r2SCAN meta-GGA predicts that Y2CTe in No. 166 has an imaginary part of the dielectric constant due to interband transitions at 0.5 eV of 0.42, an imaginary part of the dielectric constant due to interband transitions at 0.75 eV of 2.7, an imaginary part of the dielectric constant due to interband transitions at 1 eV of 5.7, an imaginary part of the dielectric constant due to interband transitions at 1.25 eV of 6.8, an imaginary part of the dielectric constant due to interband transitions at 1.5 eV of 7.4 and an imaginary part of the dielectric constant due to interband transitions at 2 eV of 9.4.

r2SCAN meta-GGA gives PdRh2V in No. 123 an imaginary part of the dielectric constant due to interband transitions at 0.5 eV of 79, an imaginary part of the dielectric constant due to interband transitions at 0.75 eV of 65, an imaginary part of the dielectric constant due to interband transitions at 1 eV of 72, an imaginary part of the dielectric constant due to interband transitions at 1.25 eV of 70, an imaginary part of the dielectric constant due to interband transitions at 1.5 eV of 64 and an imaginary part of the dielectric constant due to interband transitions at 2 eV of 42.

r2SCAN meta-GGA predicts that GaCoSr2N in No. 123 has an imaginary part of the dielectric constant due to interband transitions at 0.5 eV of 30, an imaginary part of the dielectric constant due to interband transitions at 0.75 eV of 36, an imaginary part of the dielectric constant due to interband transitions at 1 eV of 38, an imaginary part of the dielectric constant due to interband transitions at 1.25 eV of 20, an imaginary part of the dielectric constant due to interband transitions at 1.5 eV of 11 and an imaginary part of the dielectric constant due to interband transitions at 2 eV of 8.5.

r2SCAN meta-GGA gives Hf2Ir in I4/mcm an imaginary part of the dielectric constant due to interband transitions at 3 eV of 13 and an imaginary part of the dielectric constant due to interband transitions at 5 eV of 9.9.

r2SCAN meta-GGA predicts that Cu2MgCaSi2 in No. 164 has an imaginary part of the dielectric constant due to interband transitions at 3 eV of 17 and an imaginary part of the dielectric constant due to interband transitions at 5 eV of 8.2.

r2SCAN meta-GGA predicts that Pr3Si2 in No. 127 has an imaginary part of the dielectric constant due to interband transitions at 3 eV of 11 and an imaginary part of the dielectric constant due to interband transitions at 5 eV of 10.

r2SCAN meta-GGA gives Ga2Zn4Mg3 in No. 12 an imaginary part of the dielectric constant due to interband transitions at 0.5 eV of 73, an imaginary part of the dielectric constant due to interband transitions at 0.75 eV of 71, an imaginary part of the dielectric constant due to interband transitions at 1 eV of 47, an imaginary part of the dielectric constant due to interband transitions at 1.25 eV of 27, an imaginary part of the dielectric constant due to interband transitions at 1.5 eV of 20 and an imaginary part of the dielectric constant due to interband transitions at 2 eV of 46.

r2SCAN meta-GGA gives Cu4InGe in F-43m an imaginary part of the dielectric constant due to interband transitions at 0.5 eV of 132, an imaginary part of the dielectric constant due to interband transitions at 0.75 eV of 126, an imaginary part of the dielectric constant due to interband transitions at 1 eV of 47, an imaginary part of the dielectric constant due to interband transitions at 1.25 eV of 33, an imaginary part of the dielectric constant due to interband transitions at 1.5 eV of 25 and an imaginary part of the dielectric constant due to interband transitions at 2 eV of 22.

r²SCAN+rVV10 predicts that TaWSe4 in P-6m2 has an imaginary part of the dielectric constant due to interband transitions at 0.5 eV of 3.1, an imaginary part of the dielectric constant due to interband transitions at 0.75 eV of 0.48, an imaginary part of the dielectric constant due to interband transitions at 1 eV of 0.72, an imaginary part of the dielectric constant due to interband transitions at 1.25 eV of 2.6, an imaginary part of the dielectric constant due to interband transitions at 1.5 eV of 4.4 and an imaginary part of the dielectric constant due to interband transitions at 2 eV of 3.9.

r2SCAN meta-GGA gives In5PdMg in No. 123 an imaginary part of the dielectric constant due to interband transitions at 3 eV of 7.4 and an imaginary part of the dielectric constant due to interband transitions at 5 eV of 2.8.

r2SCAN meta-GGA predicts that AlPt3La2Ge4 in No. 115 has an imaginary part of the dielectric constant due to interband transitions at 0.5 eV of 57, an imaginary part of the dielectric constant due to interband transitions at 0.75 eV of 27, an imaginary part of the dielectric constant due to interband transitions at 1 eV of 24, an imaginary part of the dielectric constant due to interband transitions at 1.25 eV of 19, an imaginary part of the dielectric constant due to interband transitions at 1.5 eV of 16 and an imaginary part of the dielectric constant due to interband transitions at 2 eV of 15.

r2SCAN meta-GGA predicts that Ni2Ti2GeSb in No. 122 has an imaginary part of the dielectric constant due to interband transitions at 0.5 eV of 4.4, an imaginary part of the dielectric constant due to interband transitions at 0.75 eV of 3.2, an imaginary part of the dielectric constant due to interband transitions at 1 eV of 1.7, an imaginary part of the dielectric constant due to interband transitions at 1.25 eV of 2.0, an imaginary part of the dielectric constant due to interband transitions at 1.5 eV of 4.0 and an imaginary part of the dielectric constant due to interband transitions at 2 eV of 18.

r2SCAN meta-GGA gives GaCuHfSc in No. 216 an imaginary part of the dielectric constant due to interband transitions at 0.5 eV of 27, an imaginary part of the dielectric constant due to interband transitions at 0.75 eV of 44, an imaginary part of the dielectric constant due to interband transitions at 1 eV of 33, an imaginary part of the dielectric constant due to interband transitions at 1.25 eV of 29, an imaginary part of the dielectric constant due to interband transitions at 1.5 eV of 22 and an imaginary part of the dielectric constant due to interband transitions at 2 eV of 19.

r2SCAN meta-GGA gives Cu6LaCa2 in No. 191 an imaginary part of the dielectric constant due to interband transitions at 3 eV of 8.4 and an imaginary part of the dielectric constant due to interband transitions at 5 eV of 3.7.

r2SCAN meta-GGA predicts that AgPd9Mg2 in No. 123 has an imaginary part of the dielectric constant due to interband transitions at 0.5 eV of 116, an imaginary part of the dielectric constant due to interband transitions at 0.75 eV of 54, an imaginary part of the dielectric constant due to interband transitions at 1 eV of 31, an imaginary part of the dielectric constant due to interband transitions at 1.25 eV of 22, an imaginary part of the dielectric constant due to interband transitions at 1.5 eV of 19 and an imaginary part of the dielectric constant due to interband transitions at 2 eV of 16.

r2SCAN meta-GGA predicts that Cu8Sc3La in No. 156 has an imaginary part of the dielectric constant due to interband transitions at 3 eV of 12 and an imaginary part of the dielectric constant due to interband transitions at 5 eV of 7.1.

r2SCAN meta-GGA predicts that Ga2Mn3Lu3Si in No. 189 has an imaginary part of the dielectric constant due to interband transitions at 0.5 eV of 33, an imaginary part of the dielectric constant due to interband transitions at 0.75 eV of 32, an imaginary part of the dielectric constant due to interband transitions at 1 eV of 29, an imaginary part of the dielectric constant due to interband transitions at 1.25 eV of 29, an imaginary part of the dielectric constant due to interband transitions at 1.5 eV of 28 and an imaginary part of the dielectric constant due to interband transitions at 2 eV of 20.

r2SCAN meta-GGA gives ZnAg2Mg4 in No. 166 an imaginary part of the dielectric constant due to interband transitions at 0.5 eV of 92, an imaginary part of the dielectric constant due to interband transitions at 0.75 eV of 56, an imaginary part of the dielectric constant due to interband transitions at 1 eV of 31, an imaginary part of the dielectric constant due to interband transitions at 1.25 eV of 25, an imaginary part of the dielectric constant due to interband transitions at 1.5 eV of 23 and an imaginary part of the dielectric constant due to interband transitions at 2 eV of 27.

r2SCAN meta-GGA gives BaGaAl3 in I4mm an imaginary part of the dielectric constant due to interband transitions at 0.5 eV of 28, an imaginary part of the dielectric constant due to interband transitions at 0.75 eV of 29, an imaginary part of the dielectric constant due to interband transitions at 1 eV of 23, an imaginary part of the dielectric constant due to interband transitions at 1.25 eV of 21, an imaginary part of the dielectric constant due to interband transitions at 1.5 eV of 23 and an imaginary part of the dielectric constant due to interband transitions at 2 eV of 32.

r2SCAN meta-GGA gives Al5RuZr in No. 123 an imaginary part of the dielectric constant due to interband transitions at 3 eV of 12 and an imaginary part of the dielectric constant due to interband transitions at 5 eV of 10.

r2SCAN meta-GGA gives Zr2S3 in No. 163 an imaginary part of the dielectric constant due to interband transitions at 0.5 eV of 17, an imaginary part of the dielectric constant due to interband transitions at 0.75 eV of 19, an imaginary part of the dielectric constant due to interband transitions at 1 eV of 19, an imaginary part of the dielectric constant due to interband transitions at 1.25 eV of 18, an imaginary part of the dielectric constant due to interband transitions at 1.5 eV of 12 and an imaginary part of the dielectric constant due to interband transitions at 2 eV of 3.9.

r2SCAN meta-GGA predicts that Pd6Bi2Te in Immm has an imaginary part of the dielectric constant due to interband transitions at 3 eV of 14 and an imaginary part of the dielectric constant due to interband transitions at 5 eV of 6.0.

r2SCAN meta-GGA gives Nb14WGa in P4/mmm an imaginary part of the dielectric constant due to interband transitions at 3 eV of 18 and an imaginary part of the dielectric constant due to interband transitions at 5 eV of 18.

r²SCAN+rVV10 gives IrBa2Si in No. 160 an imaginary part of the dielectric constant due to interband transitions at 3 eV of 4.9 and an imaginary part of the dielectric constant due to interband transitions at 5 eV of 3.5.

r2SCAN meta-GGA predicts that Zn11CuSr in No. 12 has an imaginary part of the dielectric constant due to interband transitions at 0.5 eV of 116, an imaginary part of the dielectric constant due to interband transitions at 0.75 eV of 72, an imaginary part of the dielectric constant due to interband transitions at 1 eV of 46, an imaginary part of the dielectric constant due to interband transitions at 1.25 eV of 33, an imaginary part of the dielectric constant due to interband transitions at 1.5 eV of 33 and an imaginary part of the dielectric constant due to interband transitions at 2 eV of 26.

r2SCAN meta-GGA predicts that CuW4Ta5 in No. 123 has an imaginary part of the dielectric constant due to interband transitions at 3 eV of 17 and an imaginary part of the dielectric constant due to interband transitions at 5 eV of 18.

r2SCAN meta-GGA predicts that CuSrOSe in No. 186 has an imaginary part of the dielectric constant due to interband transitions at 0.5 eV of 15, an imaginary part of the dielectric constant due to interband transitions at 0.75 eV of 16, an imaginary part of the dielectric constant due to interband transitions at 1 eV of 5.0, an imaginary part of the dielectric constant due to interband transitions at 1.25 eV of 0.44, an imaginary part of the dielectric constant due to interband transitions at 1.5 eV of 1.6 and an imaginary part of the dielectric constant due to interband transitions at 2 eV of 2.2.

r2SCAN meta-GGA gives Hf3SiC in No. 63 an imaginary part of the dielectric constant due to interband transitions at 0.5 eV of 41, an imaginary part of the dielectric constant due to interband transitions at 0.75 eV of 21, an imaginary part of the dielectric constant due to interband transitions at 1 eV of 15, an imaginary part of the dielectric constant due to interband transitions at 1.25 eV of 16, an imaginary part of the dielectric constant due to interband transitions at 1.5 eV of 17 and an imaginary part of the dielectric constant due to interband transitions at 2 eV of 14.

r2SCAN meta-GGA gives AgSrAs in No. 189 an imaginary part of the dielectric constant due to interband transitions at 3 eV of 15 and an imaginary part of the dielectric constant due to interband transitions at 5 eV of 6.0.

r2SCAN meta-GGA gives AlPd2Sr2 in No. 43 an imaginary part of the dielectric constant due to interband transitions at 3 eV of 6.0 and an imaginary part of the dielectric constant due to interband transitions at 5 eV of 4.2.

r2SCAN meta-GGA predicts that BeTi6Sb2 in No. 189 has an imaginary part of the dielectric constant due to interband transitions at 0.5 eV of 36, an imaginary part of the dielectric constant due to interband transitions at 0.75 eV of 46, an imaginary part of the dielectric constant due to interband transitions at 1 eV of 39, an imaginary part of the dielectric constant due to interband transitions at 1.25 eV of 28, an imaginary part of the dielectric constant due to interband transitions at 1.5 eV of 28 and an imaginary part of the dielectric constant due to interband transitions at 2 eV of 19.

r2SCAN meta-GGA gives Ga2V5Ti in No. 115 an imaginary part of the dielectric constant due to interband transitions at 3 eV of 18 and an imaginary part of the dielectric constant due to interband transitions at 5 eV of 10.